First-principles data

crystal & symmetry & system & method & remark & result \\
\hline
B1 germanium carbide & - & - & PBEsol+D3(BJ) & - & density of states within about 0.2 eV of the Fermi energy 0.415 states/eV per atom; average v$_F$ 6.965 10⁵ m/s; E − E(R3m) 710.3 meV/atom \\
HfNb2TiC4 & P2/m & - & r2SCAN & - & density of states within about 0.2 eV of the Fermi energy 0.305 states/eV per atom \\
MnNi$_2$ & C2/m, #12 & - & BLYP & not the ground state & density of states within about 0.2 eV of the Fermi energy 1.047 states/eV per atom; electron spin polarization in an energy window around E$_F$ 5.88 %; maximum spin magnetic moment on a single atom 3.261 Bohr magnetons \\
IrCu$_3$ & Pmm2, #25 & - & WC & - & density of states within about 0.2 eV of the Fermi energy 0.686 states/eV per atom \\
ordered Ta$_{0.5}$Nb$_{0.5}$Al$_3$ & P4/mmm, #123 & lattice parameters set to TaNbW$_6$ values & WC+SOC & - & density of states within about 0.2 eV of the Fermi energy 1.003 states/eV per atom \\
HfNiBi & F$\bar{4}$3m, #216 & +3% equibiaxial strain in (110), other strain components zero & r2SCAN & - & density of states within about 0.2 eV of the Fermi energy 0.612 states/eV per atom; average v$_F$ 4.685 10⁵ m/s; strain energy 26.42 meV/atom; ⟨σ$_∥$⟩ (tension positive) 6.453 GPa \\
Nb2AlC & R-3m & - & r2SCAN & - & density of states within about 0.2 eV of the Fermi energy 0.558 states/eV per atom; average v$_F$ 4.215 10⁵ m/s; directionally averaged bare plasma frequency 4.647 eV; basal-plane Drude plasma energy ħω_p 4.749 eV; bulk resistivity × MFP, directional mean 11.70 10⁻¹⁶ Ω m²; bulk resistivity × MFP, basal plane 11.08 10⁻¹⁶ Ω m² \\
In4SSe & C2/m & +2% biaxial strain in the (001) plane & r2SCAN & - & density of states within about 0.2 eV of the Fermi energy 0.270 states/eV per atom; strain energy 2.201 meV/atom; ⟨σ$_∥$⟩ (tension positive) 0.619 GPa \\
L21 TiCu$_2$Al & - & +1.6% equibiaxial strain in (001), other strain components zero & HISS & - & density of states within about 0.2 eV of the Fermi energy 0.325 states/eV per atom; average v$_F$ 6.743 10⁵ m/s; strain energy 6.356 meV/atom; ⟨σ$_∥$⟩ (tension positive) 4.489 GPa \\
MgAl$_2$Si$_2$ & P$\bar{3}$m1, #164 & - & r2SCAN & - & density of states within about 0.2 eV of the Fermi energy 0.111 states/eV per atom; directionally averaged bare plasma frequency 1.845 eV; basal-plane Drude plasma energy ħω_p 1.790 eV; Drude ħω_p (c-axis component) 1.949 eV; bulk resistivity × MFP, directional mean 64.45 10⁻¹⁶ Ω m²; bulk resistivity × MFP, basal plane 67.24 10⁻¹⁶ Ω m² \\
NbVRh$_2$Pt$_2$Zn$_2$ & C222, #21 & - & r2SCAN & - & density of states within about 0.2 eV of the Fermi energy 0.402 states/eV per atom; electron spin polarization in an energy window around E$_F$ 13.39 %; maximum spin magnetic moment on a single atom 1.127 Bohr magnetons \\
ZrHfNb$_2$N$_4$ & P3m1, #156 & - & OFR2 & - & density of states within about 0.2 eV of the Fermi energy 0.290 states/eV per atom \\